DFT results

[r2SCAN] α-Ga2O3 (R-3c) doped with Ge on 3.12% of the Ga sites (1.3×10²¹ cm⁻³), periodic neutral impurities, r2SCAN lattice of the undoped host (remark: not checked against measurements): change from spin-orbit coupling in the Fermi level's depth in the band (undoped host with as many electrons in rigid bands) = 0.000 eV
[r²SCAN on r²SCAN+rVV10 geometries] Cl-doped 2H-WSe2 (P63/mmc) with 2.08% of Se sites substituted (6.7×10²⁰ cm⁻³), layered bulk crystal, periodically repeated neutral dopants, lattice parameters fixed at the undoped r2SCAN+rVV10 values (remark: not checked against measurements): change from spin-orbit coupling in the Fermi level's depth in the band (undoped host with as many electrons in rigid bands) = -0.005 eV